First-principles data

| Compound | Symmetry | Functional | Electronic permittivity | Ionic permittivity | Refractive index | Birefringence | Reflectance below the gap | Electronic polarisability [Å³ per formula unit] |
|---|---|---|---|---|---|---|---|---|
| Ba$_2$Zn(BO$_3$)$_2$ | No. 12 | r2SCAN | 3.42 | 10.2 | 1.85 | 0.114 | 0.089 | 14.8 |
| La$_2$ZnSe$_4$ | No. 227 | r2SCAN and r2SCAN+rVV10 | 6.72 | 10.9 | 2.59 | 0.000 | 0.197 | 32.9 |